Calculated properties

Q: What does r²SCAN on HSE06 geometries give for C on Si's site next to S on C's site in 4H-SiC (P63mc) (4H polytype, charge +1, spin 1/2, on the hexagonal site of C and the quasi-cubic site of Si, about Cs symmetry, nucleus: Si with 4 C at 1.87 to 1.95 Å, 3.06 Å from the atom with the most spin, mean of 2 alike) (remark: the isotropic part lacks core polarization)?
A: The ²⁹Si isotropic hyperfine coupling constant is -21.0 MHz and the ²⁹Si dipolar hyperfine coupling T (A∥ = a_iso + 2T) is -1.88 MHz.